DFT results

[PBE0-D3(BJ)//ωB97X-D3(BJ)] gas-phase protolysis Ni(tmeda)Cl2 + (CH3)2NNH2 → Ni(CH3N(CH3)NH)(tmeda)Cl + HCl, tmeda: tetramethylethylenediamine (remark: the same calculation in ωB97M-V missed its lab check on transition metals' reaction enthalpies; a ground state's spin is unsure): H(products) − H(reactants) at 298 K = 131.7 kJ mol⁻¹
[ωB97M-V//ωB97X-D3(BJ)] SiH2I2 + PH3 → PH2SiHI2 + H2 (gas-phase protonolysis): H(products) − H(reactants) at 298 K = -11.5 kJ mol⁻¹, reaction free energy ΔG at 100 °C and 1 bar = -1.7 kJ mol⁻¹, reaction free energy ΔG at 200 °C and 1 bar = 0.6 kJ mol⁻¹, reaction free energy ΔG at 300 °C and 1 bar = 2.5 kJ mol⁻¹, reaction free energy ΔG at 400 °C and 1 bar = 4.3 kJ mol⁻¹
[ωB97M-V//ωB97X-D3(BJ)] the gas-phase silylation Pt(acac)2 + SiHCl3 → Pt(SiCl3)(acac) + Hacac, Hacac: acetylacetone (enol), acac: acetylacetonate (remark: not checked against measurements; an atom bridges the metal and another atom in the product): H(products) − H(reactants) at 298 K = 42.6 kJ mol⁻¹, reaction free energy ΔG at 100 °C and 1 bar = 28.9 kJ mol⁻¹, reaction free energy ΔG at 200 °C and 1 bar = 25.5 kJ mol⁻¹, reaction free energy ΔG at 300 °C and 1 bar = 22.1 kJ mol⁻¹, reaction free energy ΔG at 400 °C and 1 bar = 18.8 kJ mol⁻¹
[PW6B95-D3(BJ)//ωB97X-D3(BJ)] the gas-phase protolysis Ti(N(CH3)2)3Cp + HI → Ti(N(CH3)2)3I + CpH (remark: the same calculation in ωB97M-V missed its lab check on transition metals' reaction enthalpies): H(products) − H(reactants) at 298 K = -44.0 kJ mol⁻¹